Compound & Space group & Method & Result \\
\hline
Al4 As5 Ga1 & I$\bar{4}$ & r2SCAN & energy of formation -0.59 eV per atom \\
MgP$_4$ (magnesium tetraphosphide) & P2$_1$/c & HSE06 & lattice thermal conductivity in its best direction at 300 K by the Boltzmann equation in HSE06 9.36 W/(m K) \\
HfCo5 & F-43m & r2SCAN & density 10.52 g/cm³; energy above competing phases 43 meV/atom; cohesive energy 5.12 eV/atom; states at Fermi level 0.97 per eV per atom \\
C19 Os5 Sc15 & Cm & r²SCAN+rVV10 & spin polarisation of the current, negative for the minority spin 0.00 %; root-mean-square Fermi velocity 2.88 10⁵ m/s; lowest plasma frequency of any direction 1.00 eV; resistivity times mean free path 32.8 10⁻¹⁶ Ω m²; resistivity times mean free path, along the best axis 13.4 10⁻¹⁶ Ω m²; resistivity times mean free path, along the worst axis 134.8 10⁻¹⁶ Ω m² \\
MgSnN$_2$ (magnesium tin nitride) & Pna2$_1$ & Boltzmann equation in r²SCAN+rVV10 & share of the lattice thermal conductivity that is tunnelling between modes at 300 K by the Boltzmann equation in r2SCAN 0.21 %; ratio of the best direction's lattice thermal conductivity to the worst's at 300 K by the Boltzmann equation in r2SCAN 1.17; lattice thermal conductivity in its worst direction at 300 K by the Boltzmann equation in r2SCAN 41.98 W/(m K); mean width of the phonons, as a share of their frequency, at 300 K by the Boltzmann equation in r2SCAN 0.35 %; mean lattice thermal conductivity in r2SCAN with dispersion forces at 300 K 45.0 W/(m K) \\
Ge3 W1 Zr4 & P$\bar{3}$1m & r2SCAN & density 8.49 g/cm³; energy above competing phases 83 meV/atom; cohesive energy 6.01 eV/atom; states at Fermi level 0.47 per eV per atom \\
La4 O19 Rh6 & I23 & r2SCAN & energy of formation -1.91 eV per atom \\
Cr2TiO5 & C2/c & r2SCAN & shear modulus 112 GPa; Young's modulus 285 GPa \\